{"compound": "NbHfCaCsO6", "space_group": "F-43m", "method": "PBEsol", "theoretical lowest direct bandgap [eV]": 2.489}
{"compound": "LiNbS3", "space_group": "C2/m", "method": "HSE06@PBE", "theoretical lowest direct bandgap [eV]": 1.448}